DFT results

- TlPd5P (P4/mmm, no. 123), (001) face: DFT-r2SCAN E_surf 1.16 J/m^2
- Lu2Te3 (Fddd, no. 70), (001) face: DFT-r2SCAN E_surf 0.40 J/m^2
- Cu2SiTe3 (Cc), (001) surface: DFT-r2SCAN (remark: may be polar) E_surf 0.39 J/m^2
- Ga6Fe6Ho (Immm, no. 71), (101) face: DFT-r2SCAN E_surf 1.68 J/m^2